GGA-PBEsol predicts that tetragonal Ga2BAs3 (No. 119) has a computed band gap of 0.48 eV.

HSE06@PBE predicts that cubic BN has a computed band gap of 5.86 eV. Experiment gives it a band gap of 6.4 eV (zincblende, 300 K).